wurtzite Al0.75Sc0.25N with Y on 8.33% of the cation sites, (0001) film at +2% biaxial strain, one quasi-random Al32Sc12Y4N48 cell by PBEsol (remark: the same calculation in r2SCAN+rVV10 missed its lab check) → electromechanical coupling kt² 30.2 %